Calculated properties

tetragonal Hg3SeTe2 in I-4m2, -2.25% uniaxial strain along [100], other dimensions held by PBEsol → lowest Γ-point phonon frequency excluding acoustic modes (imaginary reported as negative) 14.89 1/cm
tetragonal Rh6CuNiAl4 in I4/mmm, -2.25% biaxial strain in the (100) plane by r2SCAN (remark: without LO-TO splitting) → highest-frequency Γ mode without LO–TO splitting 395 1/cm
monoclinic ordered GaI0.5Br0.5 in C2/m by rVV10 → formation energy from the elements -0.67 eV per atom
Pb2TiF8 in C2/m by rVV10 → calculated minimum direct band gap 2.982 eV
cubic Rb2TaCl6 in Fm-3m by PBEsol → ν (Hill average) 0.268, polycrystalline P-wave velocity 2.487 km/s, transverse acoustic velocity vT in polycrystalline form 1.400 km/s, elastic Debye temperature θD 153.9 K
orthorhombic Ba2Sr3Pd in Immm, -2.4% biaxial strain in the (001) plane, other dimensions held by HSE06 → lowest Γ-point phonon frequency excluding acoustic modes (imaginary reported as negative) 31.15 1/cm
trigonal Mg4CdZnO6 in P-3m1, -2.4% uniaxial strain along [0001] by HLE16 → calculated energy gap 3.27 eV
tetragonal ordered NiS0.5Te0.5 in P-4m2 by PET-OMat-S (machine-learned potential) → formation energy from the elements -0.26 eV per atom